{"compound": "HfGeN2O", "space_group": "Cc", "system": "-1.5% biaxial strain in the (001) plane", "method": "DFT-PBEsol", "volume [Å³/atom]": 16.7}
{"compound": "ReMoTiTe6", "space_group": "P3m1", "method": "DFT (LDA)", "remark": "doubtful: it includes the strain energy of another functional's geometry", "formation energy [eV/atom]": -0.22}
{"compound": "Ta3ZrO6", "space_group": "R-3", "method": "MACE-MPA-0 (machine-learned potential)", "remark": "without LO-TO splitting", "highest zone-center phonon [cm-1]": 680}
{"compound": "ScNiCr2O6", "space_group": "R3", "system": "-2.4% uniaxial strain along [11-20]", "method": "MACE-MPA-0 (machine-learned potential)", "energy relative to the unstrained cell [meV/atom]": 4.188, "uniaxial stress, positive in tension [GPa]": -5.274}